Calculated properties

At the HSE06 level, AgBiSnS4 (Imma) shows a theoretical least direct gap of 1.36 eV, a theoretical band gap with spin-orbit coupling of 0.76 eV and a theoretical least direct gap with spin-orbit coupling of 1.35 eV.

According to r²SCAN, Fe2ZnAl (P4/mmm) (remark: elastically unstable) has an elastic constant (C11) of 152 GPa, an elastic constant (C12) of 160 GPa, an elastic constant (C13) of 99.9 GPa, an elastic constant (C33) of 210 GPa, an elastic constant (C44) of 89.8 GPa and an elastic constant (C66) of 152 GPa.

At the r2SCAN+rVV10 level, Rh2AsTe (P4mm, no. 99) shows a plasma frequency of 3.61 eV, a rms Fermi velocity of 5.86 ×10⁵ m/s, a resistivity times mean free path of 22.8 ×10⁻¹⁶ Ω m², a lowest plasma frequency of 1.36 eV, a highest plasma frequency of 4.32 eV and a resistivity times mean free path along best axis of 16.2 ×10⁻¹⁶ Ω m².

At the r2SCAN+rVV10 level, Cs2LiYBi2 (Ibam) shows a volume of 41 Å³/atom.

At the r²SCAN level, Ca3LaGe2 (Pmc21) shows an elastic constant (C11) of 71.8 GPa, an elastic constant (C12) of 29.2 GPa, an elastic constant (C13) of 26.9 GPa, an elastic constant (C22) of 69.6 GPa, an elastic constant (C23) of 27.3 GPa and an elastic constant (C33) of 71.7 GPa.

At the r²SCAN level, B6O (Cmcm) shows a mean Bader basin volume (B) of 6.6 Å³ and a mean Bader basin volume (O) of 11.5 Å³.

According to r²SCAN, Au4Sn2Sb (P21/m) has a nearest neighbours (Au–Sb) of 2.73 Å, a nearest neighbours (Au–Au) of 2.80 Å and a nearest neighbours (Au–Sn) of 2.82 Å.

According to r2SCAN+rVV10, C12H25Cl3CuN4 (R3, no. 146) has a site moments (Cu) of 0.60 μB and a site moments (Cl) of 0.04 μB.

At the r²SCAN level, GdPtSn (P-62m, no. 189) shows a net magnetic moment of 2.4 μB/atom.

According to r²SCAN, MgPtGa5 (P4/mmm, no. 123) has a mean interband ε2 from 800 to 2500 nm of 60.

According to r²SCAN, Y4SnGeN (Cmcm) has a mean Bader charge (Y) of 1.64 e, a mean Bader charge (Sn) of -2.26 e, a mean Bader charge (Ge) of -2.27 e and a mean Bader charge (N) of -2.02 e.

At the r²SCAN level, Y3ScO6 (R-3, no. 148) shows an electron mass (in the ab plane) of 0.70 m_e and an electron mass (along c) of 0.58 m_e.

According to r²SCAN, Ti2VMo (F-43m, no. 216) has a colour CIELAB (L*) of 79, a colour CIELAB (a*) of 0.00, a colour CIELAB (b*) of 3 and a colour CIELAB (C*) of 3.

According to r2SCAN shifted to the HSE06 gap, SrTh(PO4)2 (C2, no. 5) has a refractive index at 589 nm (nearly perpendicular to the bc plane) of 1.68, a refractive index at 589 nm (along b) of 1.71 and a refractive index at 589 nm (at 4° from c) of 1.73.

At the HSE06 level, NaUBr6 (C2) shows a theoretical least direct gap of 2.84 eV.

At the r2SCAN with spin–orbit coupling level, Rb2HgV2O7 (R-3m, no. 166) shows a valence spin splitting of 0.00 meV, a valence spin splitting coefficient α of 0.00 eV Å, a conduction spin splitting of 0.00 meV and a conduction spin splitting coefficient α of 0.00 eV Å.

At the r²SCAN level, HfZr2Ni4Bi2Sb2 (I-42m, no. 121) shows a shear modulus of 63.9 GPa, a Young's modulus of 161 GPa, a Poisson ratio of 0.26, a density of 9.21 g/cm³, a hydrostatic bulk modulus of 113 GPa and a universal anisotropy index of 0.03.

According to r²SCAN, NdMg12 (I4/mmm) (remark: metallic, and in good metals electrons carry most of the heat) has an electronic thermal conductivity by Wiedemann Franz at 300 K of 58 W/(m K), a bulk over shear modulus of 1.29, a longitudinal sound speed of 5.96 km/s, a transverse sound speed of 3.68 km/s, a mean sound speed of 4.06 km/s, a Debye temperature of 420 K and a minimum lattice thermal conductivity of 0.89 W/(m K).

According to r²SCAN, Sc6Au5Ga (Cmmm, no. 65) has an electrons per atom (filled shells, Ga 4p) of 2.9 and a band centre from the Fermi level (filled shells, Ga 4p) of -2.50 eV.

According to r²SCAN, Sc2CuGa3 (Pmm2, no. 25) has a mean Bader charge (Sc) of 1.49 e, a mean Bader charge (Cu) of -0.73 e and a mean Bader charge (Ga) of -0.75 e.

At the r²SCAN level, Ta6NbMo5 (Cmmm, no. 65) shows a reflectance (450 nm) of 50 %, a reflectance (550 nm) of 50 %, a reflectance (633 nm) of 54 % and a reflectance (650 nm) of 55 %.

At the r²SCAN level, Ca6PdAg2 (Immm) shows a nearest neighbours (Ag–Ag) of 2.70 Å, a nearest neighbours (Ca–Ag) of 2.96 Å and a nearest neighbours (Ca–Pd) of 3.14 Å.

According to r²SCAN, Ta2CrSi6 (C222) has a theoretical band gap of 0.0 eV.

At the r²SCAN level, Ti4NiBi2 (I4/mcm, no. 140) shows a volume of 19 Å³/atom.